Q: What does r²SCAN give for a Ga atom (bonded to 5 O at 1.88 to 2.01 Å) in non-crystalline In–Ga–Zn oxide with [In]:[Ga]:[Zn] = 2:3:1 (quenched, defect-free, sample ID 8) (remark: such values missed their lab check; a learned potential made the glass; the sign means little, as η is near 1)?
A: The ⁷¹Ga quadrupolar coupling constant C_Q is 10.0 MHz and the asymmetry parameter of the nuclear quadrupole interaction is 0.92.

Task: estimate the optB88-vdW//rev-vdW-DF2 result for the H2 adsorbate on the Si termination of TiSi2(111) (C54 structure) with an existing chlorine adlayer of 10.3 atoms nm⁻² (simulation cell of 1.36 nm² in the surface plane) (remark: the same calculation in rev-vdW-DF2 missed its lab check on clean surfaces; the surface itself rearranges; the layer rearranges into a lower form than its reference; an adsorbed state may be short-lived; the layer has a lower arrangement that the search missed; may include a further rebuilding of the surface).
Answer: energy of adsorption (negative = exothermic) -0.11 eV and E_ads − E_ads(clean surface), positive if weaker -0.05 eV

Q: What does HISS give for a S substitutional on As adjacent to H at an interstitial site in cubic gallium(III) arsenide (net spin moment: 0 μB for charge +2, 1 μB for charge +1, metastable defect configuration for charge +2) (remark: one charge is never the lowest (negative U); the pair isn't bound at some charges; such values missed their lab check)?
A: The Franck–Condon shift d_FC in charge state +2, from the geometry of charge state +1 is 1.00 eV, the HR factor, q = +2, starting at the q = +1 geometry is 33, the effective phonon energy ħΩ in charge state +2, along the +2/+1 configuration coordinate is 31 meV, the Franck–Condon shift d_FC in charge state +1, from the geometry of charge state +2 is 0.60 eV, the HR factor, q = +1, starting at the q = +2 geometry is 23 and the effective phonon energy ħΩ in charge state +1, along the +2/+1 configuration coordinate is 26 meV.

Q: What does PBEsol on HSE06 geometries give for a Ga substitutional on Ge adjacent to a vacant O site in rutile germanium oxide (charge 0, spin 1/2, about Cs symmetry, nucleus: O with 3 Ge at 1.85 to 1.94 Å, 3.32 Å from the atom with the most spin, mean of 2 alike) (remark: this charge is never the stable one)?
A: The Fermi contact hyperfine coupling a_iso of ¹⁷O is -20.3 MHz, the anisotropic part b of the ¹⁷O hyperfine interaction (A∥ = a_iso + 2b) is -2.85 MHz, the quadrupolar coupling constant χ of oxygen-17 is 7.29 MHz and the atomic spin population (Voronoi partitioning) is 0.025 electrons.

Q: What does PBEsol ΔSCF on r²SCAN+rVV10 geometries give for a surface Cu atom (bonded to H and O, and to C of the adsorbate; 0.6 Å below the adsorbate-free surface's top heavy atom) beside reacted AlEt3 (split into C4H10Al (on Cu and O) and C2H5O (with O from the slab, with no bond to the surface)) on Cu2O(111) (clean surface) (coverage 0.81 × 10¹⁴ cm⁻²) (remark: its lab check passed, but had no case like this; another termination may be more stable; the surface is metastable, as it has a lower form; other products may be lower; less sure for a transition metal in a compound)?
A: The binding energy offset of the copper 2p3/2 photoemission peak from the substrate's own peak is 0.57 eV.

Q: What does r²SCAN+rVV10 give for the band of the symmetric Al-C stretch of CH3 bonded to Al (the lower in wavenumber of 2 such; one mode per cell) at the reacting site after the step O-SiMe3* + Al2Me6 → O-Al2Me5* + SiMe4 (earlier: SiMe3(NMe2) binds at O-H and loses NMe2 as HNMe2) on α-cristobalite SiO2(101) with 4.9 single silanols per nm² (1.6 nm² cell) (remark: such values missed their lab check in r2SCAN+rVV10; the product may have lower forms; less sure, as it couples to atoms that were held)?
A: The harmonic vibrational wavenumber ν̃ is 548 cm⁻¹ and the harmonic frequency with H replaced by D is 494 cm⁻¹.

Task: estimate the r²SCAN result for an O atom (bonded to 1 In and 4 Zn; to 1 In and 3 Zn without the defect; 3.97 Å from the defect) at an O vacancy (charge +2; the missing O was bonded to 2 In and 2 Zn; nearest metals Zn at 2.2 Å, Zn at 2.7 Å, In at 2.8 Å, In at 3.0 Å and Zn at 3.1 Å) in amorphous In-Zn-O with In:Zn = 1:2 (remark: such values missed their lab check; a learned potential made the glass).
Answer: C_Q (e²qQ/h) of ¹⁷O -1.37 MHz and asymmetry parameter of the nuclear quadrupole interaction 0.50

Q: What does HSE give for near-interfacial V_O defect with one Cl atom added, a-Al2O3 on a-SiO2 (0.6 angstroms inside the Al2O3 (amorphous) from interface 1) (remark: one site in one model; shallow levels aren't counted; includes a wider rearrangement of the stack; its depth differs with its charge)?
A: The stable charge state at the a-Al2O3 VBM is 1 e and the stable charge q with the Fermi energy at the amorphous Al2O3 conduction-band edge is -1 e.

Task: estimate the HSE result for H at an interstitial site adjacent to O at an interstitial site in 4H-silicon carbide (net spin moment: 1 μB for charge 0, 0 μB for charge -1, metastable defect configuration for charge 0) (remark: one charge is never the lowest (negative U); from an extrapolated curve; such barriers missed their lab check, and real ones can be far lower).
Answer: classical barrier for hole capture at charge state -1 (configuration-coordinate diagram) 0.03 eV

Q: What does LAK on r²SCAN geometries give for a Ga atom (bonded to 4 O; 2.79 Å from the defect) at interstitial H (charge +1; as a hydroxyl; nearest metals Ga at 2.5 Å, Ga at 2.5 Å, Ga at 2.8 Å, Ga at 2.9 Å and Ga at 3.2 Å) in amorphous Ga2O3 (remark: such values missed their lab check; a learned potential made the glass; includes a lasting rearrangement of the glass)?
A: The ⁷¹Ga quadrupolar coupling constant C_Q is -21.2 MHz.

Task: estimate the r²SCAN+rVV10 result for the reaction NiCl2(PMe3)2* + 2 H* (on O) → Ni vacancy holding 2 H + NiCl2(PMe3)2(g) at a top Ni atom (originally bonded to 5 O) on NiO(100) at zero adsorbate coverage (lateral cell area of 1.38 nm²) (remark: not checked against measurements; another spin state is close in energy).
Answer: energy cost of releasing the etch product from the surface into the gas phase 2.34 eV

Task: estimate the PBEsol on HSE06 geometries result for an Au substitutional on Ga in IGZO (space group P2/m, #10) (Ga and Zn ordered in rows, charge -1, spin 1/2, about Cs symmetry, nucleus: Ga with 5 O at 1.91 to 1.97 Å, 3.12 Å from the atom with the most spin).
Answer: C_Q(⁶⁹Ga) -15.3 MHz and atomic spin population (Voronoi partitioning) 0.000 electrons

Task: estimate the r²SCAN result for an O atom (bonded to 1 In and 3 Zn; 2.45 Å from the defect) at an O vacancy with one H 3.7 Å away (charge +1; as H on metal; the missing O was bonded to 3 In and 2 Zn; the metals nearest to the vacant site are Zn at 2.2 Å, In at 2.2 Å, In at 2.3 Å, In at 2.5 Å and Zn at 2.5 Å) in non-crystalline In–Ga–Zn oxide with [In]:[Ga]:[Zn] = 2:1:3 (remark: not checked against measurements; a learned potential made the glass; without the cell's charged background, about 0.2 eV higher per unit of positive charge; with the core hole its sign may differ).
Answer: initial-state O 1s core-level shift (CLS) from the mean O binding energy in the defect-free film -0.33 eV and change in the atom's initial-state O 1s binding energy on introducing the defect 0.28 eV

Q: What does HSE give for C_O + H near the interface of amorphous SiO2 on amorphous InGaZnO4 (2.5 angstroms inside the InGaZnO4 (amorphous) from interface 2) (remark: one site in one model; one charge is only metastable; the glass itself may hold the carrier; includes a wider rearrangement of the stack; its depth differs with its charge; this method missed its lab check)?
A: The +1/0 CTL referenced to the VBM of amorphous InGaZnO4 is 3.24 eV.

Q: What does transition-state theory on PBEsol with r²SCAN+rVV10's prefactor give for a single Ir adatom on Au(100) (remark: the same calculation in r2SCAN+rVV10 missed its lab check on barriers; the adatom is metastable, as it's lower once it enters or rearranges the surface; functionals disagree on its spin)?
A: The rate constant k_hop(25 °C) per path, easiest direction is 2.2e-16 s⁻¹, the rate constant k_hop(100 °C) per path, easiest direction is 1e-10 s⁻¹, the rate constant k_hop(250 °C) per path, easiest direction is 0.00029 s⁻¹ and the rate constant k_hop(400 °C) per path, easiest direction is 1.1 s⁻¹.

Q: What does HSE give for a Re substitutional on C in silicon carbodiimide nitride (space group Aea2, #41) (chemical potentials referenced to the elemental phases) (remark: a hybrid suits this metal reservoir poorly; not checked against measurements)?
A: The E_form at the VBM (q = -1) is 6.78 eV, the E_form at the VBM (q = -2) is 11.40 eV and the E_form at the VBM (q = -3) is 16.07 eV.